LaCuGa₂Si (lanthanum copper gallium silicide) (space group #44) was studied in DFT (r2SCAN), where its interband part of Im ε(ω) at a photon energy of 0.5 eV equals 66, its interband part of Im ε(ω) at a photon energy of 0.75 eV equals 48, its interband part of Im ε(ω) at a photon energy of 1 eV equals 39, its interband part of Im ε(ω) at a photon energy of 1.25 eV equals 32, its interband part of Im ε(ω) at a photon energy of 1.5 eV equals 26 and its interband part of Im ε(ω) at a photon energy of 2 eV equals 24. Y₂Cu₇In₃ intermetallic (space group #10) was studied in DFT (r2SCAN), where its interband part of Im ε(ω) at a photon energy of 0.5 eV equals 95, its interband part of Im ε(ω) at a photon energy of 0.75 eV equals 57, its interband part of Im ε(ω) at a photon energy of 1 eV equals 25, its interband part of Im ε(ω) at a photon energy of 1.25 eV equals 18, its interband part of Im ε(ω) at a photon energy of 1.5 eV equals 12 and its interband part of Im ε(ω) at a photon energy of 2 eV equals 8.8. Hf6C4P (space group Cmcm) was studied in DFT (r2SCAN), where its interband part of Im ε(ω) at a photon energy of 0.5 eV equals 45, its interband part of Im ε(ω) at a photon energy of 0.75 eV equals 35, its interband part of Im ε(ω) at a photon energy of 1 eV equals 28, its interband part of Im ε(ω) at a photon energy of 1.25 eV equals 22, its interband part of Im ε(ω) at a photon energy of 1.5 eV equals 18 and its interband part of Im ε(ω) at a photon energy of 2 eV equals 14. Within DFT (r2SCAN), Sr₄Rh₉Ga₅ intermetallic (space group #166) is found to have an interband part of Im ε(ω) at a photon energy of 0.5 eV of 68, an interband part of Im ε(ω) at a photon energy of 0.75 eV of 56, an interband part of Im ε(ω) at a photon energy of 1 eV of 39, an interband part of Im ε(ω) at a photon energy of 1.25 eV of 33, an interband part of Im ε(ω) at a photon energy of 1.5 eV of 28 and an interband part of Im ε(ω) at a photon energy of 2 eV of 17. Within DFT (r2SCAN), Ca₃NiCu₂Al₆ intermetallic (space group #166) is found to have an interband part of Im ε(ω) at a photon energy of 3 eV of 10 and an interband part of Im ε(ω) at a photon energy of 5 eV of 5.7. PdSnAs₂ (palladium tin arsenide) (space group #12) was studied in DFT (r2SCAN), where its interband part of Im ε(ω) at a photon energy of 3 eV equals 20 and its interband part of Im ε(ω) at a photon energy of 5 eV equals 7.0. La₆TeBr₈ (space group #148) was studied in r2SCAN+rVV10, where its interband part of Im ε(ω) at a photon energy of 0.5 eV equals 22, its interband part of Im ε(ω) at a photon energy of 0.75 eV equals 7.3, its interband part of Im ε(ω) at a photon energy of 1 eV equals 4.9, its interband part of Im ε(ω) at a photon energy of 1.25 eV equals 7.3, its interband part of Im ε(ω) at a photon energy of 1.5 eV equals 9.5 and its interband part of Im ε(ω) at a photon energy of 2 eV equals 8.8. LiHoGe (lithium holmium germanide) (space group #189) was studied in DFT (r2SCAN), where its interband part of Im ε(ω) at a photon energy of 0.5 eV equals 13, its interband part of Im ε(ω) at a photon energy of 0.75 eV equals 8.2, its interband part of Im ε(ω) at a photon energy of 1 eV equals 10, its interband part of Im ε(ω) at a photon energy of 1.25 eV equals 13, its interband part of Im ε(ω) at a photon energy of 1.5 eV equals 16 and its interband part of Im ε(ω) at a photon energy of 2 eV equals 22. La₃CuGa₃Ge₂ (lanthanum copper gallium germanide) (space group #189) was studied in DFT (r2SCAN), where its interband part of Im ε(ω) at a photon energy of 3 eV equals 17 and its interband part of Im ε(ω) at a photon energy of 5 eV equals 6.3. Within DFT (r2SCAN), Zr₆In₂H (zirconium indium hydride) (space group #225) is found to have an interband part of Im ε(ω) at a photon energy of 3 eV of 16 and an interband part of Im ε(ω) at a photon energy of 5 eV of 5.3. Within DFT (r2SCAN), SrNi₂GeAs (space group #107) is found to have an interband part of Im ε(ω) at a photon energy of 3 eV of 7.9 and an interband part of Im ε(ω) at a photon energy of 5 eV of 7.9. Within DFT (r2SCAN), CsCo2S2 (space group I4/mmm) is found to have an interband part of Im ε(ω) at a photon energy of 0.5 eV of 0.33, an interband part of Im ε(ω) at a photon energy of 0.75 eV of 1.3, an interband part of Im ε(ω) at a photon energy of 1 eV of 4.2, an interband part of Im ε(ω) at a photon energy of 1.25 eV of 5.6, an interband part of Im ε(ω) at a photon energy of 1.5 eV of 4.0 and an interband part of Im ε(ω) at a photon energy of 2 eV of 4.5.